DFT results

1. Ba2PCl (space group R-3m), carriers: holes: full matrix elements in PBEsol, on HSE06's bands hole mobility from full matrix elements 1 cm²/(V s)